Within HSE06 on r2SCAN geometries, a Ga atom (neighbours O at 1.89, 1.90, 1.92, 2.04 and 2.07 Å; nearest metal Ga at 2.93 Å; 4.33 Å from the defect) at an O vacancy (charge +1; the missing O was bonded to 3 Ga; nearest metals Ga at 1.8 Å, Ga at 2.0 Å, Ga at 2.3 Å, Ga at 3.2 Å and Ga at 3.7 Å) in amorphous Ga-Zn oxide (Ga:Zn = 5:1) (remark: not checked against measurements; a learned potential made the glass; this method's Ga and In couplings were 30 to 70% too small in two measured radicals; the isotropic part lacks core polarization; this form is never the stable one in HSE06) is found to have a ⁶⁹Ga isotropic hyperfine coupling constant of 59.1 MHz, a ⁶⁹Ga hyperfine tensor principal component with the smallest absolute value of 56.9 MHz, a ⁶⁹Ga hyperfine coupling Ayy (intermediate-magnitude principal value) of 57.1 MHz and a ⁶⁹Ga hyperfine principal value (largest in magnitude) of 63.3 MHz. The point defect Zr_Ge in α-germanium (at the measured lattice, charge 0, atom: Ge with 3 Ge at 2.41 to 2.53 Å and 1 Zr at 2.57 Å, 2.6 Å from the defect) was studied in DFT-r2SCAN, where its ground-state Bader charge of Ge equals -0.33 e and its change in Ge Bader charge relative to the perfect crystal equals -0.33 e. Within DFT-r2SCAN, a Zn atom (bonded to 4 O; 3.27 Å from the defect) at interstitial H (charge +1; as a hydroxyl; nearest metals Zn at 2.4 Å, Ga at 2.5 Å, Zn at 2.7 Å, Zn at 3.3 Å and Zn at 3.3 Å) in low-density amorphous structure of InGaZnO4 at 4.75 grams per cubic centimetre (remark: such values missed their lab check; a learned potential made the glass; includes a lasting rearrangement of the glass) is found to have a ⁶⁷Zn C_Q of 16.4 MHz and a quadrupolar asymmetry parameter ηQ of 0.86. Within rev-vdW-DF2, an interstitial C atom just below the stepped (211) surface of iridium (C coverage of 1.4 atoms/nm², most favorable site 2.15 to 4.3 Å beneath the surface) is found to have a C height above the topmost atoms of the clean surface of -3.74 Å, a r(C–nearest Ir) of 2.04 Å and a net charge on carbon (Bader partitioning) of -0.57 e. The point defect F_O in wurtzite zinc monoxide (space group P63mc) (charge state +1, free-carrier scattering neglected, directionally averaged) was studied in PBEsol (partly with r2SCAN force constants) + T-matrix and Boltzmann transport (remark: the same calculation in r2SCAN missed its lab check on dopants that give free carriers; the defect's scattering is probably a little low), where its defect concentration nd that lowers κL by 10% at 300 K equals 5.3e+19 cm^-3 and its defect concentration nd that lowers κL by 50% at 300 K equals 8.7e+20 cm^-3. Within rev-vdW-DF2, an ordered monolayer of the thiol C10H5F17S (R-SH → RS* + ½ H2, R = 1H,1H,2H,2H-perfluorodecyl) on clean (100) facet of TiN (packing density 3.74 molecules/nm², 2 per supercell) (remark: not checked against measurements) is found to have a SAM formation energy per molecule vs the unfunctionalized surface and gas-phase precursor (negative if exothermic) of -1.77 eV, an area-normalised energy of reaction between the uncoated substrate and the vapour (negative when exothermic) of -6.6 eV/nm² and a WF of the uncoated surface of 3.18 eV. Within ωB97M-V/SMD//B3LYP-D4, the breaking of the Sn-O bond by HCl(aq) in tin silicate modeled as the cluster Sn(OH)3-OSi(OH)3 (pathway with the new ligand coordinating to the metal first, 3 additional explicit waters, preformed etchant complex at 1 mol/L) (remark: this method missed its lab check; the metal has fewer neighbors than in many solids, so may react far more easily than its film; the metal may hold too few waters; ωB97M-V's barriers on metals are below measured ones; forms with a further bridge, which can be much lower, were left out) is found to have a Gibbs free energy barrier at 25 °C (largest rise from the reactants or any preceding minimum) of 51.5 kJ mol⁻¹ and a base-10 logarithm of the per-bond Eyring rate in s⁻¹ at 25 °C and a pre-associated etchant concentration of 1 mol L⁻¹ of 3.8. the Al(111)/wz-Al0.67Sc0.33N(0001)/Al(111) heterostructure under short-circuit conditions (8 cation planes thick, ordered alloy with zigzag chains of the rarer cation, fcc Al strained to fit the film, abrupt single-domain model, with 1/3 F added for each outermost cation at its top interface, polarized toward the top interface) was studied in r2SCAN+rVV10 (remark: not checked against measurements; an electrode reconstructed; an electrode reconstructed in the reference capacitor), where its Δ(E_CBM − EF) at the top interface relative to the stoichiometric termination equals -0.44 eV. SiH3SiH2* → SiH3* + SiH2* over the Si-terminated (011) facet of RhSi (MnP-type structure, b < a < c) was studied in rev-vdW-DF2 (remark: not checked against measurements; an adsorbate has partly split), where its reaction energy for separately adsorbed reactants and products equals -0.54 eV. ScAg2 (space group I4/mmm) (r2SCAN structure) was studied in LAK + Boltzmann transport with a constant mean free path (remark: the same calculation in r2SCAN missed its lab check; the mean Hall coefficient's sign depends on the scattering that is assumed), where its weak-field ordinary Hall coefficient at 295 K with the magnetic field along the a axis equals -1.67 ×10⁻¹⁰ m³/C, its low-field ordinary Hall coefficient RH at 295 K for B ∥ c equals 3.24 ×10⁻¹⁰ m³/C and its direction-averaged ordinary low-field Hall coefficient RH at 295 K (negative for electrons) equals -0.031 ×10⁻¹⁰ m³/C. Within PBEsol on rescaled r2SCAN geometries, a pair of C atoms occupying interstitial sites in elemental rhodium (Rh) (space group Fm-3m) (108-site cell, d(C–C) = 4.07 Å, 1 host neighbor in common, CN(C–Rh) = 6 for each) (remark: not checked against measurements) is found to have a binding energy of the complex (positive if association is favoured) of -0.334 eV. the aqueous cleavage of the B-O bond of B(OH)2-OPO(OH)2 (a cluster model of borophosphosilicate glass) by water (helped by H3PO4) (3 additional explicit water molecules, 1 M etchant, associative mechanism) was studied in ωB97M-V/C-PCM//B3LYP-D4 (remark: this method missed its lab check; in ωB97M-V/SMD it lies below a neighboring minimum, so is no barrier from that side), where its G(TS2) − G(separated reactants) for H transfer at 25 °C equals 2.9 kJ mol⁻¹.